Computed values

At the PBE level, a (11-20)-oriented LiNbO3-type lithium metatantalate surface (t_film = 10.3 Å) (remark: doubtful: it includes the strain energy of another functional's geometry) shows a surface formation energy of 1.12 J m⁻². At the r²SCAN level, a (100)-oriented PtNiGeSi surface in Pmn2_1 (t_film = 5.3 Å) (remark: doubtful: it includes the strain energy of another functional's geometry) shows a surface formation energy of 1.59 J m⁻². According to bond-order (force field), Cd2ZnTe3 in Cmc2_1 has a lowest zone-center optical phonon frequency (negative if imaginary) of 46.16 cm-1. According to PBEsol, In2GaAl2P5 in Cm has an E_f of -0.38 eV per atom. According to r²SCAN+D3(BJ), a two-dimensional structure of HfZrSe2Te2 in P2/m (1-layer-thick film) has a density of states within about 0.2 eV of the Fermi energy of 0.108 states/eV per atom. At the PBEsol level, MgZnO2 in P4/mmm shows a volume per atom of 9.6 Å^3/atom. At the HSE06@PBE level, the (100) surface of LaSi2NbO8 in I-4m2 (6.9 Å film) shows a theoretical minimum direct band gap of 4.688 eV. According to PBEsol, a neutral Ta vacancy defect (VTa) in ZrTa2C3 in P-3m1 (supercell size: 24 atoms) has an average outward displacement of the defect's nearest neighbors of 0.059 Å and a greatest distance moved by any host atom of 0.068 Å. At the revPBE level, CaMgTi4O8 in Amm2 shows a volume per atom of 10.7 Å^3/atom. Experimentally, KF (Fm-3m) has an ionisation energy of 10.44 eV (photoelectric threshold). According to WC, a (001)-oriented rock-salt potassium fluoride surface (t_film = 16.0 Å) has an ionization potential of 6.04 eV. At the rev-vdW-DF2 level, H5P3O10 in P-1 shows an E_f of -1.69 eV per atom. According to r²SCAN+D4, a two-dimensional structure of InGaS2 in P-3m1 (1-layer-thick film) has a theoretical minimum direct band gap of 2.547 eV.